Calculated properties

r²SCAN+rVV10 on rev-vdW-DF2 geometries predicts that single Cd adatom on a free-standing pristine 1H-TaS₂ monolayer (remark: not checked against measurements; noisy, as this method makes the sheet falsely magnetic) has an energy barrier for passing through the monolayer from the landing site of 4.41 eV.
RPBE on r²SCAN+rVV10 geometries predicts that one Cr atom on free-standing monolayer 1H-MoTe2 with two Te vacancies, one in each face and as close as they can be (remark: not checked against measurements; assumes that the spin changes freely; leaving the opening costs more) has an energy barrier for passing through the monolayer from the landing site of 0.74 eV.
r²SCAN+rVV10 on rev-vdW-DF2 geometries predicts that one K atom on free-standing monolayer 1H-NbS2 with two S vacancies, one in each face and as close as they can be (remark: not checked against measurements; noisy, as this method makes the sheet falsely magnetic) has an energy barrier for passing through the monolayer from the landing site of 4.16 eV.
RPBE on r²SCAN+rVV10 geometries predicts that single Mo atom on a suspended 1T-PtSe₂ monolayer containing a single Pt vacancy (remark: not checked against measurements; a trap on the path costs more to leave; leaving the opening costs more) has an energy barrier for penetration through the sheet from above, measured from the landing site of 0.19 eV and a penetration barrier from below, relative to the landing site of 2.93 eV.